Computed values

crystal, space group, case, method, remark, workfunction [eV]
RhCo, P63/mmc, "(10-10) surface, 9.1 Å film", WC, -, 4.79
MnFeP2Te6, -, sheet, DFT-PBEsol, doubtful, 4.62
trigonal Ti2C, "R-3m, #166", "(11-20) face, t_film = 4.6 Å", DFT-PBE, -, 3.26
NaMoSO, "R3m, #160", "(11-20) face, t_film = 4.6 Å", r²SCAN+rVV10, -, 2.80
Nb2MoN3, "Cmcm, #63", "(100) face, t_film = 13.1 Å", DFT-PBE, -, 3.91
CuSnO2, P4mm, "sheet, 2 layers", DFT (r2SCAN), doubtful, 4.98
silver subfluoride (Ag2F), -, "(11-20) face, t_film = 6.1 Å", DFT-PBE, -, 4.71
TiPtSi2, "Pmn21, #31", "(100) face, t_film = 4.0 Å", DFT-PBE, -, 4.57
FeB-type TiSi, Pnma, "(010) surface, 3.6 Å film", DFT-PBEsol, -, 4.33
MnFeCl4, "C2/m, #12", "2D form, 2 monolayers", rVV10, -, 5.83
Ni3Al4, "C2/m, #12", "(001) face, t_film = 4.6 Å", DFT-PBEsol, -, 4.50
FeB-type MnB, "Pnma, #62", "(001) face, t_film = 6.1 Å", rev-vdW-DF2, -, 5.05
SnSi2CGe2, "Imm2, #44", "(100) face, t_film = 7.2 Å", DFT-PBEsol, -, 4.78
ordered CoGe0.5Si0.5, "P21, #4", "(100) face, t_film = 13.6 Å", DFT (LDA), -, 4.80
BiSb3Te6, -, "neutral Sb-on-Te antisite (site 3 of 6) in a sheet, 20-atom cell", DFT-PBEsol, -, 4.91
Cu, -, "(0001)-oriented film, thickness ~10 Å, Au replacing the outermost Cu atoms", DFT-PBEsol, -, 5.02